formula  space group  case  functional  remark  result
Nb4B2SnAs  P-6m2  (11-20) surface, 8.3 Å film  HSE06  -  calculated band gap 0.00 eV
ordered PbSe0.5Te0.5(100) slab  Pmn21  11.1-Å-thick slab  LDA  doubtful: it includes the strain energy of another functional's geometry  surface energy 0.45 J/m²
wolframite-type indium tantalate  -  Ta-site Pd (PdTa), substitution level 1/4  PBEsol  -  net spin moment of the cell 1 μB; largest spin moment on one atom 0.246 μB
SnGeAs4Te8  C2/m  -  BEEF-vdW  -  formation energy -0.03 eV per atom
Ir2Rh3  P-1  neutral Ir vacancy (next to 5 Ir and 7 Rh), 30-atom cell, Rh-rich  PBEsol  doubtful: it relaxed to a cell whose proportions differ from the given one's by over 8%  formation energy 2.01 eV
Ca2Pd3Ag  R-3m  -  HSE06  doubtful: it includes the strain energy of another functional's geometry  formation energy -0.68 eV per atom
Mg5Rh6Bi  C2/m  neutral Mg vacancy (VMg) (site 1 of 3), calculated in a cell of 36 atoms  r2SCAN  -  density of states within about 0.4 eV of the Fermi level 0.433 states/eV per atom
CsKAs2F8  C2  -  PBEsol  -  formation energy -2.43 eV per atom
ordered ZrSe0.25S0.75  I4mm  -  SOGGA  -  density of states within about 0.4 eV of the Fermi level 0.595 states/eV per atom
Ni2SeTe2(001) slab  P-1  9.9-Å-thick slab  PBEsol  -  density of states within about 0.2 eV of the Fermi level 0.659 states/eV per atom
HoAu2  I4/mmm  -  PBEsol+U  -  calculated band gap 0.00 eV
GaAl5P4As2  P3m1  -  HSE06  -  formation energy -0.66 eV per atom
manganese aluminum  P4/mmm  Al-site Hg (HgAl), substitution level 1/16  BEEF-vdW  doubtful: it includes the strain energy of another functional's geometry  substitution energy 2.41 eV
Hg2Zn4S5Se  P3m1  Hg-site In (InHg) (site 1 of 2), substitution level 1/6  r2SCAN+SOC  doubtful: it includes the strain energy of another functional's geometry  substitution energy -0.09 eV
Y3In3SeS5  Cm  -  PET-OMat-S (machine-learned potential)  doubtful: the cells may differ in a second way, such as a distortion that only some of them made, so their differences needn't come from the stated change  bulk modulus 19 GPa
ordered Hg0.75Zn0.25S  P-43m  neutral Hg vacancy (VHg), 32-atom cell, μ_i = μ_i(pure element)  HSE06  doubtful: it includes the strain energy of another functional's geometry  formation energy 3.56 eV
FrLiZnPo2(100) slab  I-4m2  6.8-Å-thick slab  HSE06  -  calculated band gap 1.37 eV
LaYRhCu  F-43m  -  PET-OMAD-S (machine-learned potential)  -  volume 21.2 Å³ per atom
Ni2Cu13  P-1  -  HSE06  -  calculated band gap 0.00 eV
Sr2LaF8  Immm  (001) surface, 18.2 Å film  r2SCAN+SOC  -  work function 6.64 eV
Ca3Ir2Zn3  Cmcm  -  MACE-MPA-0 (machine-learned potential)  -  bulk modulus 53 GPa
FeGe2  I4/mcm  Mn substituting for Fe, 1 in 8  r2SCAN  -  lattice constant a 5.934 Å; lattice constant c 4.925 Å; mean distance from the doped site to its 10 nearest neighbours 2.551 Å; change in volume per atom 0.692 %
Cr2Ta2C3  P-1  -  HSEsol  -  density of states within about 0.4 eV of the Fermi level 0.286 states/eV per atom
TaFe2Ni9  P4/mmm  neutral Ni vacancy (VNi) (site 3 of 4), 48-atom cell, μ_i = μ_i(pure element)  SevenNet-0 (machine-learned potential)  -  formation energy 1.27 eV